According to r²SCAN, CsAgCl<sub>2</sub> (cesium silver chloride) (Pa-3) has a total magnetic moment per atom of 0.00 μB/atom.